{"formula": "monoclinic HfO2", "sg": "P21/c", "case": "Si on Hf's site next to Sn on Hf's site, charge 0, C1 symmetry", "xc": "r2SCAN", "mean distance from Si to 4 O neighbours (for the defect's Si) [Å]": 1.670, "net spin moment [μB]": 0}